Calculated properties

At the RPBE//r2SCAN+rVV10 level, the reaction H(surface) + 1/2 I2(g) → I(surface) + 1/2 H2(g) on (2×1)-reconstructed Si(100) with one H on every dimer atom after H→I exchange of 6.8 per nm² (periodic surface cell, 1.18 nm² in area) (remark: r2SCAN+rVV10 missed its lab check on metals) shows a mean reaction energy between zero coverage and this coverage of -0.41 eV.
At the scalar-relativistic ωB97M-V level, an isolated pair of neutral Ga and Sn atoms (lowest electronic state found, head-on collision, by centre-of-mass energy) (remark: not checked against measurements) shows a turning-point distance for a collision energy of 1000 eV of 0.639 Å and a turning-point distance for a collision energy of 3000 eV of 0.459 Å.